In-Ga-Zn oxide (amorphous, 4:2:3 metal atomic ratio), O atom (bonded to 2 In and 1 Zn; 2.84 Å from the defect) at an O vacancy (charge 0; the missing O was bonded to 2 In and 2 Zn; nearest metals In at 1.7 Å, In at 2.2 Å, Zn at 2.2 Å, Zn at 2.6 Å and In at 3.4 Å) by LAK on r2SCAN geometries (remark: such values missed their lab check; a learned potential made the glass) -> quadrupole coupling C_Q of ¹⁷O 5.87 MHz
a-InGaZnO4 cooled at a rate of 3 × 10¹² K/s, O atom (bonded to 2 In and 2 Ga; 3.84 Å from the defect) at interstitial H (charge -1; as a hydroxyl; nearest metals Ga at 2.4 Å, Ga at 2.5 Å, Zn at 2.5 Å, Ga at 2.6 Å and In at 2.7 Å) by HSE06 on r2SCAN geometries (remark: such values missed their lab check; a learned potential made the glass; metals trap two of the electrons, and in HSE06 such forms are almost never as stable as charge +1; includes a lasting rearrangement of the glass) -> quadrupole coupling C_Q of ¹⁷O -3.41 MHz
In-Ga-Zn oxide (amorphous, 1:3:2 metal atomic ratio), O atom (bonded to 2 Ga and 1 Zn; 3.31 Å from the defect) at an O vacancy holding one H (charge -1; as H on metal; the missing O was bonded to 1 In, 1 Ga and 2 Zn; nearest metals Ga at 1.5 Å, Zn at 1.9 Å, Zn at 2.6 Å, In at 2.7 Å and Ga at 3.6 Å) by LAK on r2SCAN geometries (remark: such values missed their lab check; a learned potential made the glass; it may ionize in a larger cell; metals trap two of the electrons, and in HSE06 such forms are almost never as stable as charge +1) -> quadrupole coupling C_Q of ¹⁷O 3.21 MHz
amorphous In-Ga-Zn oxide (In:Ga:Zn = 1:3:6), O atom (bonded to 2 Ga and 1 Zn; 2.87 Å from the defect) at interstitial H (charge -1; as a hydroxyl; nearest metals Zn at 2.5 Å, Zn at 2.6 Å, Zn at 2.7 Å, Ga at 2.8 Å and Ga at 2.8 Å) by DFT (r2SCAN) (remark: such values missed their lab check; a learned potential made the glass; metals trap two of the electrons, and in HSE06 such forms are almost never as stable as charge +1; the sign means little, as η is near 1) -> quadrupole coupling C_Q of ¹⁷O 5.31 MHz, field-gradient asymmetry η 0.95
a-In-Zn-O (cation ratio In:Zn = 1:1), O atom (bonded to 1 In and 3 Zn at 1.95 to 2.17 Å), pristine, quenched model 3 by r2SCAN with semicore states (remark: such values missed their lab check; a learned potential made the glass) -> quadrupole coupling C_Q of ¹⁷O -3.03 MHz
In-Ga-Zn oxide (amorphous, 4:1:1 metal atomic ratio), O atom (bonded to 3 In and 1 Zn; 2.78 Å from the defect) at an O vacancy (charge 0; the missing O was bonded to 3 In and 1 Zn; nearest metals In at 1.9 Å, In at 2.0 Å, In at 2.4 Å, Zn at 2.7 Å and Ga at 3.6 Å) by LAK on r2SCAN geometries (remark: such values missed their lab check; a learned potential made the glass; it may ionize in a larger cell) -> quadrupole coupling C_Q of ¹⁷O -3.43 MHz
In-Ga-Zn oxide (amorphous, 1:1:4 metal atomic ratio), O atom (neighbours Ga at 1.79 Å (which has 4 O), Zn at 1.93 Å (4 O), Zn at 1.94 Å (4 O); 3.59 Å from the defect) at an O vacancy (charge +2; the missing O was bonded to 1 In, 1 Ga and 2 Zn; nearest metals Ga at 2.0 Å, Zn at 2.1 Å, Zn at 2.6 Å, In at 2.7 Å and Zn at 3.2 Å) by DFT (r2SCAN) (remark: such values missed their lab check; a learned potential made the glass; includes a lasting rearrangement of the glass) -> quadrupole coupling C_Q of ¹⁷O 4.96 MHz, field-gradient asymmetry η 0.58
In-Ga-Zn oxide (amorphous, 2:1:1 metal atomic ratio), O atom (bonded to 3 In; 2.67 Å from the defect) at interstitial H (charge -1; as a hydroxyl; nearest metals Ga at 2.4 Å, In at 2.7 Å, In at 2.7 Å, In at 2.8 Å and In at 2.8 Å) by HSE06 on r2SCAN geometries (remark: such values missed their lab check; a learned potential made the glass; metals trap two of the electrons, and in HSE06 such forms are almost never as stable as charge +1) -> quadrupole coupling C_Q of ¹⁷O 4.88 MHz